Simulation summary

- cubic Ba2 Bi1 Lu1 O6 (#225): r2SCAN0 computed lowest direct bandgap 4.533 eV
- Nb5In3 (Cmmm): HISS computed electronic band gap 0.00 eV
- trigonal Br1 Cl3 Sb4 Se4 (#156), [1-100] axis strained uniaxially by -1.2%: evGW@r2SCAN computed lowest direct bandgap 1.629 eV
- LiThNSe (R-3m): DFT-HSE06 (remark: without LO-TO splitting) highest Γ-point phonon frequency 578 1/cm
- YScCu2Si2 (Imm2): DFT-HSE06 atomic volume 17.4 Å³ per atom
- tetragonal Ba1 Ga2 Sn2 Sr1 (#99): DFT-HSE06 computed electronic band gap 0.00 eV
- monoclinic Bi1 N1 Sr2 Zn1 (#11): DFT-r2SCAN atomic volume 25.9 Å³ per atom
- tetragonal Al2 Co3 Zn1 (#123): PET-OMat-S (machine-learned potential) lowest zone-centre optic mode frequency (negative when imaginary) 153.4 1/cm